free-standing (100) slab of polar orthorhombic (Pca21) ZrO2 with 6 cation layers, c as the polar axis, adsorbate-free 1×2 supercell of area 51 Å² containing 2 Al_Zr and 1 V_O, dopants in the first cation layer from the surface; r2SCAN+rVV10 (remark: this method missed its lab check; includes the doped film's leaving its phase with the dopants in the middle); E(Al in the given layer) − E(Al at the film center) -0.675 eV per Al
unsupported 6-cation-layer HfO2 (101) slab cleaved from the tetragonal P42/nmc phase, indexed on a 3.6 × 3.6 × 5.2 Å cell, bare, doped with 1 Al for Hf and 1 F for O per 45 Å² cell, dopants in the outermost cation layer; PBEsol on r2SCAN+rVV10 geometries (remark: the same calculation in r2SCAN+rVV10 missed its lab check; the doped film is only metastable; the doped film is only metastable with the dopants in the middle); E(Al in the given layer) − E(Al at the film center) -0.995 eV per Al